Simulation summary

Cd4HgTe5 in I-4m2, neutral Hg-on-Cd antisite (site 1 of 2), 30-atom cell, from the pure elements by PBEsol → defect formation energy 0.5 eV
TaZrC2 in P3m1, #156, neutral missing C atom (site 3 of 6), 36-atom cell, from the pure elements by PBEsol → defect formation energy 0.5 eV
NiIr9Fe2 in P4/mmm, #123, neutral Ni on the Fe site, 48-atom cell, from the pure elements by PBEsol (remark: doubtful: the cells may be in different spin or electronic states, so their differences needn't come from the stated change) → defect formation energy 0.4 eV
Hf3ZrC2Sn2 in P3m1, #156, neutral missing C atom (next to 6 Hf), 32-atom cell, from the pure elements by r2SCAN+SOC → defect formation energy 3.5 eV
Mg3GeSi4N8 in C2, #5, neutral missing Si atom (site 2 of 3), 32-atom cell, from the pure elements by r2SCAN+D3(BJ) (remark: doubtful: it includes the strain energy of another functional's geometry) → defect formation energy 5.0 eV
B6N3P2As in P3m1, neutral As vacancy, 48-atom cell, from the pure elements by r2SCAN → defect formation energy 2.3 eV
Ca5Ag in C2/m, neutral Ag interstitial, 36-atom cell, Ag-rich by LDA (remark: doubtful: it includes the strain energy of another functional's geometry) → defect formation energy -0.6 eV
Al3PtY3Ge2 in P-62m, #189, neutral missing Ge atom, 27-atom cell, from the pure elements by r2SCAN → defect formation energy 2.3 eV
Al3InB2P6 in P1, #1, neutral B on the P site (site 6 of 6), 24-atom cell, from the pure elements by r2SCAN+rVV10 → defect formation energy 2.2 eV
BiBa4TeO in Cmcm, #63, neutral missing Ba atom (13-fold site), 28-atom cell, from the pure elements by r2SCAN+SOC (remark: doubtful: it includes the strain energy of another functional's geometry) → defect formation energy 0.5 eV
Pt3HfS2Se6 in Cm, #8, neutral Se on the S site (next to 1 Hf and 2 Pt), 24-atom cell, from the pure elements by rVV10 (remark: doubtful: it relaxed to a cell whose proportions differ from the given one's by over 8%) → defect formation energy 0.4 eV
Zn2Ni3Ba in P6/mmm, #191, neutral Ni on the Zn site, 36-atom cell, from the pure elements by PBEsol → defect formation energy 0.6 eV